DFT results

rVV10 gives Y2H2SeS3 (space group Pm) (-0.75% uniaxial strain along [010]) a lowest optical phonon at the zone centre (negative if imaginary) of 60.73 cm⁻¹.
r²SCAN gives CaY2O4 (space group Fd-3m) a calculated smallest direct gap of 4.917 eV.